[GFN1-xTB (tight binding)] SnSi5C6 [Pm]: volume = 11.5 Å^3/atom
[DFT-PBEsol] AgAlSSe [Cc], (010) surface, 4.1 Å film: surface formation energy = 0.36 J m⁻²
[DFT-PBE] TiSnS4 [Imma], (110) surface, 10.2 Å film: surface formation energy = 0.22 J m⁻²
[HSE06@PBE] CsCl (cesium chloride) [Pm-3m], (110) facet, 11.2 Å thin film: ionization potential = 6.44 eV [observed: CsCl (Pm-3m): ionisation energy 7.71 eV (photoelectric threshold)]